Formula, Space group, Case, Method, Remark, Result
Cu2Al3, P-3m1, "carbon in an interstitial position, one host Cu atom pushed out of its lattice position", DFT (PBEsol), not checked against measurements; a lower pair with a displaced host atom isn't counted, defect formation energy relative to the lowest-energy C site at the Cu-rich limit where a native defect becomes spontaneous 0.30 eV; defect formation energy relative to the lowest-energy C site at the Al-rich limit where a native defect becomes spontaneous 0.69 eV; relative formation energy of C (most stable site = 0) at chemical potentials midway between the two limits 0.49 eV
vitreous GeSe, -, "reaction Ge-Se + HCl → Ge-Cl + H-Se of one molecule with one Ge-Se bond, one typical bond, r = 2.4 Å, θ(Ge–Se–Ge) = 98°, nearest neighbors of attacked Ge: 4 Se, of leaving Se: 2 Ge", PBE0-D3(BJ) on r²SCAN+rVV10 geometries, a learned potential made the glass, calculated Γ-point band gap of the cell before the molecule is introduced 1.92 eV; calculated reactant-state energy gap of the cell at the Gamma point (molecule alongside) 2.01 eV; calculated product-state energy gap of the cell at the Gamma point 1.78 eV